Computed values

| formula | symmetry | method | r²SCAN bandgap including SOC [eV] |
|---|---|---|---|
| CrY2N4 | P21/m, no. 11 | r²SCAN+SOC | 1.45 |
| In4(P2S6)3 | P21/c | r²SCAN+SOC | 1.96 |